DFT results

C in Fd-3m, Ce on C's site by DD-RSH-CAM -> d_NN(Ce–C) at q = +2 1.85 Å, Ce off-site displacement, q = +2 0.34 Å, d_NN(Ce–C) at q = +1 1.89 Å, Ce off-site displacement, q = +1 0.23 Å, d_NN(Ce–C) at q = 0 1.97 Å, Ce off-site displacement, q = 0 0.05 Å